Calculated properties

[DFT (PBEsol)] Si2GeN4 (P21/m): calculated band gap = 3.65 eV